Simulation summary

[r2SCAN] CaPt₂InSn in No. 11: field gradient Vzz (Ca) = 2.08 ×10²¹ V/m², field gradient's asymmetry (Ca) = 0.82, quadrupole coupling size (Ca) = 2.05 MHz, highest NQR line (Ca) = 0.408 MHz, field gradient Vzz (In) = 1.95 ×10²¹ V/m², field gradient's asymmetry (In) = 0.83
[r2SCAN] EuTa₂O₆ in No. 123: states at the Fermi level = 0.26 per eV per atom
[r2SCAN shifted to the HSE06 gap] KAgInF₆ in No. 5: refractive index at 589 nm (at 36° from c) = 1.42, refractive index at 589 nm (at 38° from a) = 1.52, refractive index at 589 nm (along b) = 1.56
[r2SCAN] Mg4Pt5Cu in P4/mmm (remark: metallic, and in good metals electrons carry most of the heat): bulk over shear modulus = 2.57, longitudinal sound speed = 4.24 km/s, transverse sound speed = 2.15 km/s, mean sound speed = 2.41 km/s, Debye temperature = 291 K, minimum lattice thermal conductivity = 0.78 W/(m K)
[r2SCAN+rVV10] Tl₂TiSb₂Se₆ in No. 12: hole mass (at 6° from a) = 0.11 m_e, hole mass (along b) = 0.30 m_e, hole mass (at 6° from the normal to the ab plane) = 0.54 m_e
[r2SCAN] ScPd2Sb in Pmmn: mean Bader basin volume (Sc) = 10.6 Å³, mean Bader basin volume (Pd) = 19.0 Å³, mean Bader basin volume (Sb) = 22.1 Å³
[r2SCAN] TlGd₂CuS₄ in No. 63: electron density of states mass = 1.3 m_e, effective density of conduction states at 300 K = 3.7e+19 per cm³, distance to the next conduction band of its spin = 0.00 eV, hole mass = 1.1 m_e, hole density of states mass = 1.2 m_e, effective density of valence states at 300 K = 3.3e+19 per cm³
[r2SCAN] Sc₃CuSe in No. 12: resistivity times mean free path along worst axis = 77.5 ×10⁻¹⁶ Ω m²